First-principles data

rVV10 gives Cl3Ta (C2/m) a site-resolved spin magnetic moment of Ta of 0.00 Bohr magnetons.